Calculated properties

optPBE-vdW run on double perovskite Ba2MoNiO6 (space group Fm-3m), neutral Li interstitial, 40-atom cell, from the pure elements (remark: not the ground state; doubtful: it includes the strain energy of another functional's geometry) finished: ΔE_f = 0.7 eV
HSE run on Pb3SnSSe3 (space group Amm2), neutral Se interstitial, 32-atom cell, from the pure elements finished: ΔE_f = 1.4 eV
LDA run on Mo1 S4 Te2 W2, two-dimensional crystal finished: calculated maximum gap around the Fermi energy = 1.311 eV, calculated energy gap between occupied and unoccupied states = 1.311 eV
r²SCAN run on Y5Ge3 (space group P63/mcm), neutral Xe interstitial, 32-atom cell finished: density of states N(E) averaged over approximately E_F ± 0.4 eV = 0.604 states/eV per atom
BEEF-vdW run on HfTiZr2O2 (space group Pm) finished: density of states N(E) averaged over approximately E_F ± 0.4 eV = 0.378 states/eV per atom, excess enthalpy over a mechanical mixture of P3m1 HfZrO and P3m1 TiZrO = 5.823 meV atom⁻¹
TPSS run on orthorhombic Ba1 Mg1 O5 Y2 (space group #71), (1 0 0) surface plane, 5.6 Å film finished: VBM depth below vacuum = 3.7 eV
LDA run on IrNi2 (space group I4/mmm) (remark: doubtful: it includes the strain energy of another functional's geometry) finished: formation energy per atom = 0.1 eV per atom
GGA-PBEsol run on MgAl2GeN4 (space group I-42m) finished: volume = 11 Å^3/atom
HSEsol run on tetragonal Au1 Ru1 Ta1 (space group #107), (1 1 0) surface plane, 4.7 Å film finished: calculated band gap E_g = 0.0 eV
HSE run on trigonal Ca2 Sn1 Te3 (space group #164) finished: calculated band gap E_g = 1.8 eV
OFR2 run on Cu7Ge (space group Fm-3m), neutral Cu vacancy (next to 12 Cu), 32-atom cell finished: density of states N(E) averaged over approximately E_F ± 0.4 eV = 0.285 states/eV per atom
r²SCAN run on Ba2Mg2Ga (space group C2/c), (001) surface, 11.2 Å film finished: E_surf = 0.5 J/m²